Compound; Method; Remark; Energy barrier for passing through the monolayer from its lowest-energy site [eV]
one Ta atom on free-standing monolayer 1H-MoSe2 with a vacancy of one Mo and three of its Se neighbours (cut from the upper face); HSE06+rVV10 on r²SCAN+rVV10 geometries; "not checked against measurements; leaving the opening costs more"; 1.21
one Sr atom on defect-free freestanding single-layer 1H-MoS₂; RPBE on r²SCAN+rVV10 geometries; "not checked against measurements; assumes that the spin changes freely"; 7.10
Y adatom on free-standing 1H-MoTe₂ monolayer with a Mo monovacancy; HSE06+rVV10 on r²SCAN+rVV10 geometries; "not checked against measurements; leaving the opening costs more"; 4.65
Sc single atom on a free-standing 1H-MoTe₂ monolayer with a single O-for-Te substitution in the top Te layer; r²SCAN+rVV10; "not checked against measurements; the highest hop lies on one face, not in the crossing; at its deepest site the atom has taken the place of one Mo, which it pushed off"; 3.28